DFT results

the reaction HCOOH* + F* → HCOO* + HF* on Ru(0001) precovered with 11.8 F per nm², 1.02 nm² cell by rev-vdW-DF2 (remark: this method missed its lab check on clean surfaces' barriers; only an estimate, as no saddle converged) → activation barrier from the separately adsorbed reactants 1.11 eV
the reaction Hf(MeCp)(NH2)* + H* → Hf(NH2)* + MeCpH* on Hf/N-terminated HfN(100), MeCpH: 1-methylcyclopentadiene by r²SCAN+rVV10//rev-vdW-DF2 (remark: the same calculation in rev-vdW-DF2 missed its lab check; only an estimate, as no saddle converged) → activation barrier from the separately adsorbed reactants 3.77 eV
the reaction H2O* + F* → HF* + OH* on Ir(211) precovered with 12.8 F per nm², 1.09 nm² cell by r²SCAN+rVV10//rev-vdW-DF2 (remark: the same calculation in rev-vdW-DF2 missed its lab check on clean surfaces' barriers; the layer rearranges into a higher form than its reference, and a lower one may exist) → activation barrier from the separately adsorbed reactants 0.20 eV
reaction Rh(EtCp)(chd)* + H* → Rh(chd)* + EtCpH* on Rh(100), EtCpH: 1-ethylcyclopentadiene, chd: 1,3-cyclohexadiene by optB88-vdW//rev-vdW-DF2 (remark: the same calculation in rev-vdW-DF2 missed its lab check; the path may rise further; only an estimate, as no saddle converged) → activation barrier from the separately adsorbed reactants 0.26 eV